Computed values

According to HSE06, ordered Mg0.5Hg0.5S [Cm] has an effective mass of electrons of 0.18 m_e. At the r²SCAN level, Lu4Te3O4 [C2/m] shows an effective mass of electrons of 0.06 m_e. At the LDA level, SrCaO4 [C2/m] shows an effective mass of electrons of 0.70 m_e. According to LDA, ordered GaTe0.375Se0.625 [Cm] has an effective mass of electrons of 0.10 m_e.